* C17H9ClN2O2 (No. 2): r2SCAN+rVV10 per-atom electron population of the occupied N(2p) states 3.6, N 2p-band center vs. VBM (occupied states) -4.51 eV, per-atom electron population of the occupied Cl(3p) states 5.1, Cl 3p-band center vs. VBM (occupied states) -3.11 eV
* Na2AgPaS4 (sodium silver protactinium sulfide) (No. 10): r2SCAN per-atom electron population of the occupied Ag(4d) states 9.8, Ag 4d-band center vs. VBM (occupied states) -3.11 eV, per-atom electron population of the occupied Pa(6d) states 2.7, per-atom electron population of the occupied Pa(5f) states 1.7, Pa 5f-band center vs. VBM (occupied states) -1.93 eV, per-atom electron population of the occupied S(3p) states 4.7
* CsMnInCl4 (cesium manganese indium chloride) (No. 11): r2SCAN+U+rVV10 per-atom electron population of the occupied Cs(5p) states 6.0, Cs 5p-band center vs. VBM (occupied states) -7.27 eV, per-atom electron population of the occupied Mn(3d) states 5.2, Mn 3d-band center vs. VBM (occupied states) -3.13 eV, per-atom electron population of the occupied In(5s) states 1.9, In 5s-band center vs. VBM (occupied states) -2.08 eV
* Y3ZrPt12 (P4/mmm): r2SCAN per-atom electron population of the occupied Y(4d) states 2.2, normalized first moment of the occupied Y 4d projected density of states about EF -3.37 eV, per-atom electron population of the occupied Zr(4d) states 2.9, normalized first moment of the occupied Zr 4d projected density of states about EF -3.65 eV, per-atom electron population of the occupied Pt(5d) states 9.0, normalized first moment of the occupied Pt 5d projected density of states about EF -3.15 eV
* Nd2MgSnO6 (neodymium magnesium tin oxide) (No. 14): r2SCAN per-atom electron population of the occupied Nd(5d) states 1.2, Nd 5d-band center vs. VBM (occupied states) -2.05 eV, per-atom electron population of the occupied Sn(5s) states 0.6, Sn 5s-band center vs. VBM (occupied states) -5.88 eV, per-atom electron population of the occupied Sn(5p) states 0.9, Sn 5p-band center vs. VBM (occupied states) -3.25 eV
* Rb2NaMnF6 (rubidium sodium manganese fluoride) (No. 139): r2SCAN+U per-atom electron population of the occupied Rb(4p) states 6.0, Rb 4p-band center vs. VBM (occupied states) -8.92 eV, per-atom electron population of the occupied Mn(3d) states 4.8, Mn 3d-band center vs. VBM (occupied states) -3.84 eV, per-atom electron population of the occupied F(2p) states 5.7, F 2p-band center vs. VBM (occupied states) -3.51 eV
* Hf3Zr3GeSb2 (No. 189): r2SCAN per-atom electron population of the occupied Ge(4p) states 3.0, normalized first moment of the occupied Ge 4p projected density of states about EF -3.62 eV, per-atom electron population of the occupied Sb(5s) states 1.4, normalized first moment of the occupied Sb 5s projected density of states about EF -10.72 eV, per-atom electron population of the occupied Sb(5p) states 3.6, normalized first moment of the occupied Sb 5p projected density of states about EF -4.09 eV
* C6H14N4O2 (No. 15): r2SCAN+rVV10 per-atom electron population of the occupied C(2p) states 2.6, C 2p-band center vs. VBM (occupied states) -5.12 eV, per-atom electron population of the occupied H(1s) states 0.6, H 1s-band center vs. VBM (occupied states) -5.92 eV, per-atom electron population of the occupied O(2p) states 4.8, O 2p-band center vs. VBM (occupied states) -2.86 eV
* Fr2NaEuI6 (francium sodium europium iodide) (No. 225): r2SCAN+rVV10 per-atom electron population of the occupied Eu(5d) states 1.8, per-atom electron population of the occupied Eu(4f) states 6.5, normalized first moment of the occupied Eu 4f projected density of states about EF -0.93 eV, per-atom electron population of the occupied I(5p) states 5.5, normalized first moment of the occupied I 5p projected density of states about EF -1.11 eV
* MgAg4Au2 intermetallic (No. 1): r2SCAN per-atom electron population of the occupied Ag(4d) states 9.9, normalized first moment of the occupied Ag 4d projected density of states about EF -4.89 eV, per-atom electron population of the occupied Au(5d) states 9.8, normalized first moment of the occupied Au 5d projected density of states about EF -4.52 eV
* Pu2Br4F (No. 166): r2SCAN+U per-atom electron population of the occupied F(2p) states 5.4, normalized first moment of the occupied F 2p projected density of states about EF -6.92 eV
* BaTiRhP2 (I-4m2): r2SCAN per-atom electron population of the occupied P(3p) states 4.1, normalized first moment of the occupied P 3p projected density of states about EF -3.42 eV
* K(HF)(H2PO4) (P21/c): r2SCAN per-atom electron population of the occupied K(3p) states 6.0, K 3p-band center vs. VBM (occupied states) -10.24 eV, per-atom electron population of the occupied H(1s) states 0.3, H 1s-band center vs. VBM (occupied states) -6.88 eV, per-atom electron population of the occupied P(3p) states 1.1, P 3p-band center vs. VBM (occupied states) -4.89 eV
* TlAgTiF6 (thallium silver titanium fluoride) (No. 143): r2SCAN per-atom electron population of the occupied Tl(6s) states 1.9, Tl 6s-band center vs. VBM (occupied states) -1.59 eV, per-atom electron population of the occupied Tl(6p) states 0.3, Tl 6p-band center vs. VBM (occupied states) -3.70 eV, per-atom electron population of the occupied Ag(4d) states 10, Ag 4d-band center vs. VBM (occupied states) -0.32 eV
* Mn2Al9 intermetallic (No. 14): r2SCAN per-atom electron population of the occupied Mn(3d) states 6.1, normalized first moment of the occupied Mn 3d projected density of states about EF -2.05 eV, per-atom electron population of the occupied Al(3p) states 2.1, normalized first moment of the occupied Al 3p projected density of states about EF -4.03 eV
* Tl3In3CrCl8 (C2/m): r2SCAN+U+rVV10 per-atom electron population of the occupied Cr(3d) states 4.6, Cr 3d-band center vs. VBM (occupied states) -1.78 eV, per-atom electron population of the occupied Cl(3p) states 5.5, Cl 3p-band center vs. VBM (occupied states) -3.41 eV